First-principles data

Cs4Na4PoTe3 (I4mm, #107) by B1WC (remark: doubtful: it includes the strain energy of another functional's geometry) => CsNaPo–CsNaTe mixing energy (P4/nmm endmembers as reference) 0.996 meV atom⁻¹